Crystal	Space group	Method	Result	experimental value
HfNiAsO6	P42nm	r²SCAN+U	average nickel spin moment with its induced spin polarisation included 1 μB	-
PaCe4O10	I4/mmm	r²SCAN	volume per atom 13.5 Å³ per atom	-
skutterudite Ge3Ir2Se3	-	r²SCAN	shear modulus of elasticity 76.9 GPa; elastic modulus 190 GPa; negative ratio of transverse to axial strain 0.24; theoretical density 8.73 g cm⁻³; hydrostatic bulk modulus 120 GPa; A_U 0.05	IrGe1.5Se1.5 (alloy, skutterudite-type, ordered anions, R-3): density 8.89 g/cm³ (298 K, X-ray density)
LuKTe2	P63/mmc	r²SCAN+rVV10	heat of formation -1.57 eV per atom	-
Sn5Ir6B2	P-62m	r²SCAN	heat of formation -0.30 eV per atom	-
Mg5ZnN4	Pmmn	r²SCAN	hole eff. mass (a direction) 0.44 m0; b-axis hole effective mass 5.8 m0; effective mass of holes in the c direction 16 m0	-
AlZnNiCo	P4mm	r²SCAN	volume per atom 11.6 Å³ per atom	-
YbEuI4	P2/m	HSE	calculated E_g (direct) 2.81 eV	-
Cs2PdPt3O6	R-3m	r²SCAN	number of electrons in occupied 2p states per O atom 4.9; occupied O 2p band centre relative to the VBM -5.03 eV	-
Bi2Se2S	R-3m	r²SCAN+rVV10	average Bader volume of Bi 23.5 Å3; average Bader volume of Se 33.4 Å3; average Bader volume of S 26.6 Å3	-
MgNi3C	Pm-3m	r²SCAN	colour parameter L* 74; CIELAB red-green coordinate a* 0.00; colour coordinate b* 10; colour coordinate C* (CIELAB) 10	-
VHfSi	I4/mmm	r²SCAN	number of electrons in occupied 5d states per Hf atom 3.2; mean energy of the filled hafnium 5d states measured from the Fermi level -2.11 eV; number of electrons in occupied 3d states per V atom 4.0; mean energy of the filled vanadium 3d states measured from the Fermi level -1.61 eV; number of electrons in occupied 3p states per Si atom 3.1; mean energy of the filled silicon 3p states measured from the Fermi level -3.15 eV	-
Co2NiPd8	C2/m	r²SCAN	DOS at E_F 0.69 per eV per atom	-
Ba2PuPoO6	C2/m	r²SCAN	hole effective mass at 10 degrees from the direction perpendicular to the bc plane 1.2 m0; hole effective mass m_h* at 10° from [001] 3.7 m0; b-axis hole effective mass 3.7 m0	-
dicalcium iron hexahydride	Fm-3m	r²SCAN	number of electrons in occupied 3d states per Fe atom 7.2; occupied Fe 3d band centre relative to the VBM -0.60 eV; number of electrons in occupied 1s states per H atom 1.4; occupied H 1s band centre relative to the VBM -3.45 eV	-
Sc8CTe3Se3	R-3m	r²SCAN	volume per atom 23.3 Å³ per atom	-
Zn4PdTi3	Pmmn	r²SCAN	heat of formation -0.27 eV per atom	-
CuK4Si2O7	P-1	HSE	max abs(m) in Cu atomic spheres 0.69 μB	-
Sn3NiCu2S8	R-3m	r²SCAN	density-of-states mass of conduction electrons 0.81 m0; N_C (300 K) 1.8e+19 per cm³; splitting between the lowest CB and the next like-spin CB 0.01 eV; effective hole mass 1.8 m0; m_dh* 2.8 m0; valence-band effective DOS at 300 K 1.2e+20 per cm³	-
Fe10GaB3	Fm-3m	r²SCAN	number of electrons in occupied 2p states per B atom 2.9; mean energy of the filled boron 2p states measured from the Fermi level -4.42 eV	-
Al2PdRu	P4/mmm	r²SCAN	interband contribution to ε_2 at 3 eV 11; interband contribution to ε_2 at 5 eV 6.2	-
SnGe2As3	C2/m	HSE	calculated band gap E_g 0.52 eV	-
Rb2GaAs2	P21/c	r²SCAN+rVV10 shifted to the HSE06 gap	n at 589 nm along the indicatrix axis 18° from the crystallographic c axis 2.31; refractive index for 589 nm light polarised at an angle of 10° to the a-axis 2.95; refractive index n_b at 589 nm 3.80	-
Y3O8Se2Cl	Pnma	r²SCAN	⟨q_Bader⟩(Y) 2.28 e; ⟨q_Bader⟩(Se) 2.08 e; ⟨q_Bader⟩(Cl) -0.79 e; ⟨q_Bader⟩(O) -1.27 e	-